First-principles data

r²SCAN gives a neutral N vacancy (next to 2 Ge and 1 Si) in Ge1 N2 O1 Si1 (space group P1) (30 atoms per supercell) an average outward breathing displacement of the defect's nearest neighbours of -0.106 angstrom and a maximum host-atom displacement Δr_max of 0.319 angstrom. GGA-PBE predicts that a neutral Al vacancy in L21-TiNi₂Al (32 atoms per supercell) has an average outward breathing displacement of the defect's nearest neighbours of -0.004 angstrom and a maximum host-atom displacement Δr_max of 0.039 angstrom. r²SCAN predicts that a neutral N vacancy (site 3 of 4) in N6 Sc5 Y1 (space group P2/m) (24 atoms per supercell) has an average outward breathing displacement of the defect's nearest neighbours of 0.062 angstrom and a maximum host-atom displacement Δr_max of 0.108 angstrom. GGA-PBE predicts that a neutral Co vacancy (6-fold site) in Co3O4 (space group I41/amd) (28-atom cell) (remark: doubtful: the cells may be in different spin or electronic states, so their differences needn't come from the stated change) has an average outward breathing displacement of the defect's nearest neighbours of 0.130 angstrom and a maximum host-atom displacement Δr_max of 0.175 angstrom. GGA-PBEsol gives a neutral Se vacancy in wurtzite ZnSe (36 atoms per supercell) an average outward breathing displacement of the defect's nearest neighbours of -0.315 angstrom and a maximum host-atom displacement Δr_max of 0.742 angstrom. GGA-PBEsol predicts that a neutral Zr antisite on the Hf site in Ge1 Hf1 O8 Si1 Zr1 (space group I4̄) (48 atoms per supercell) has an average outward breathing displacement of the defect's nearest neighbours of 0.015 angstrom and a maximum host-atom displacement Δr_max of 0.017 angstrom. r²SCAN gives a neutral Zn vacancy (next to 3 Se and 1 Te) in ordered ZnSe₀.₅Te₀.₅ (space group R3m) (28 atoms per supercell) an average outward breathing displacement of the defect's nearest neighbours of -0.046 angstrom and a maximum host-atom displacement Δr_max of 0.220 angstrom. PBE+D3(BJ) predicts that a neutral Mg vacancy (4-fold site) in MgSnO2 (space group P21/m) (32-atom cell) has an average outward breathing displacement of the defect's nearest neighbours of 0.142 angstrom and a maximum host-atom displacement Δr_max of 0.513 angstrom. GGA-PBE predicts that a neutral O vacancy (next to 5 Mg and 1 Zn) in Mg5 O6 Zn1 (space group C2/m) (24 atoms per supercell) has an average outward breathing displacement of the defect's nearest neighbours of -0.019 angstrom and a maximum host-atom displacement Δr_max of 0.519 angstrom. r²SCAN predicts that a neutral Cs vacancy in Cl6 Cs2 Re1 (space group Fm3̄m) (36 atoms per supercell) has an average outward breathing displacement of the defect's nearest neighbours of 0.024 angstrom and a maximum host-atom displacement Δr_max of 0.034 angstrom. GGA-PBEsol predicts that a neutral O vacancy (next to 2 Fe and 2 Sc) in Fe1 O3 Sc1 (space group R32) (40 atoms per supercell) has an average outward breathing displacement of the defect's nearest neighbours of 0.075 angstrom and a maximum host-atom displacement Δr_max of 0.153 angstrom. r²SCAN predicts that a neutral P antisite on the C site in C2 Mo3 P4 Ti3 (space group P3̄m1) (48 atoms per supercell) has an average outward breathing displacement of the defect's nearest neighbours of 0.140 angstrom and a maximum host-atom displacement Δr_max of 0.157 angstrom. GGA-PBEsol predicts that a neutral Zr vacancy in scheelite ZrGeO₄ (24 atoms per supercell) has an average outward breathing displacement of the defect's nearest neighbours of 0.206 angstrom and a maximum host-atom displacement Δr_max of 0.484 angstrom. GGA-PBEsol predicts that a neutral Se vacancy (next to 4 Cd) in CdZnSe2 (space group P3m1) (32-atom cell) has an average outward breathing displacement of the defect's nearest neighbours of -0.334 angstrom and a maximum host-atom displacement Δr_max of 0.732 angstrom. r²SCAN gives a neutral Mo antisite on the Al site (next to 10 Al and 2 Mo) in Al5 Mo1 (space group R3̄c) (48 atoms per supercell) an average outward breathing displacement of the defect's nearest neighbours of -0.024 angstrom and a maximum host-atom displacement Δr_max of 0.123 angstrom. r²SCAN gives a neutral Ga-on-Al antisite in Ga4AlAs5 (space group R3m) (40-atom cell) an average outward breathing displacement of the defect's nearest neighbours of 0.004 angstrom and a maximum host-atom displacement Δr_max of 0.004 angstrom.